First-principles data

compound; symmetry; case; method; result
CdGeAsP; I212121; -; r2SCAN; "energy at which optical absorption first reaches 10 per micrometre 1.788 eV; reflectance R at λ = 589 nm 42.72 %; index of refraction at 589 nm 4.172; k (589 nm) 1.544; index of refraction at 193 nm 1.455; k (193 nm) 2.390"
CuPdZrMg(1 1 0); F-43m; 13.6 Å thick film; optB88-vdW; density of states within about 0.2 eV of the Fermi energy 0.787 states/eV per atom